Computed values

YCuW2O8 (space group P2/c); r2SCAN+rVV10; magnetic moment 0.0 μB/atom
Y4Co4Ga (space group C2/m, monoclinic); r2SCAN (remark: the magnetic order is undecided); magnetic moment 0.4 μB/atom
Hf3Al4C6 (space group R-3m); r2SCAN; magnetic moment 0.0 μB/atom
Ta2Ga3Al3 (space group P-4m2); r2SCAN; magnetic moment 0.0 μB/atom
KNbSI4 (space group C2, monoclinic); HSE06; magnetic moment 0.0 μB/atom
BaPdS2 (space group Cmcm, orthorhombic); HSE06; magnetic moment 0.0 μB/atom
kappa-phase Hf9Mo4Co; r2SCAN; magnetic moment 0.0 μB/atom
Y6AlSi2 (space group P-62m, hexagonal); r2SCAN; magnetic moment 0.6 μB/atom
Ce3Al (space group P6_3/mmc, hexagonal); r2SCAN (remark: the magnetic order is undecided); magnetic moment 0.0 μB/atom
CaHf(BO3)2 (space group R-3, rhombohedral); PBE0; magnetic moment 0.0 μB/atom
Sm2MgGe2 (space group P4/mbm); r2SCAN (remark: 4f moments left out); magnetic moment 0.0 μB/atom
Pb3(BO3)2 (space group P-1, triclinic); HSE06; magnetic moment 0.0 μB/atom
indium selenochloride (space group P2_1/c, monoclinic); HSE06+D3; magnetic moment 0.0 μB/atom
Hg2GeSe4 (space group I-4, tetragonal); r2SCAN+rVV10; magnetic moment 0.0 μB/atom
BaPdAs2 (space group Cmcm, orthorhombic); r2SCAN; magnetic moment 0.0 μB/atom
NaBiTe2 (space group Fd-3m, cubic); r2SCAN+rVV10; magnetic moment 0.0 μB/atom
SrBiSe2F (space group P4/nmm, tetragonal); r2SCAN+rVV10; magnetic moment 0.0 μB/atom
Rb2CuTaS4 (space group Fddd, orthorhombic); HSEsol; magnetic moment 0.0 μB/atom
LiCaAs (space group Pnma, orthorhombic); r2SCAN; magnetic moment 0.0 μB/atom
strontium hexagallate (space group P6_3mc, hexagonal); HSE06; magnetic moment 0.0 μB/atom
AgSnON (space group Pmc21); HSE06; magnetic moment 0.0 μB/atom
TbFeO3 (space group R-3); r2SCAN+U (remark: 4f moments left out); magnetic moment 0.0 μB/atom
La2NiOsO6 (space group P2_1/c, monoclinic); r2SCAN; magnetic moment 0.0 μB/atom
V2SiO5 (space group Fddd); r2SCAN+U; magnetic moment 0.0 μB/atom
KNaPtTe2 (space group Cmc2_1, orthorhombic); r2SCAN+rVV10; magnetic moment 0.0 μB/atom
Cu2Ni3Se8 (space group C2/m, monoclinic); r2SCAN; magnetic moment 0.0 μB/atom
Pd3Pb2Te (space group Cmcm, orthorhombic); r2SCAN; magnetic moment 0.0 μB/atom
Ti3PbC2 (space group P63/mmc); r2SCAN; magnetic moment 0.0 μB/atom
NaZnAs (space group Pnma, orthorhombic); HSE06; magnetic moment 0.0 μB/atom
Sc2Zr2Co2In5 (space group P2/m); r2SCAN; magnetic moment 0.0 μB/atom
Gd2Cu2Sn (space group P4/mbm, tetragonal); r2SCAN; magnetic moment 3.1 μB/atom
Cs2In2(Te4O10)(TeO3)2 (space group P-1); r2SCAN; magnetic moment 0.0 μB/atom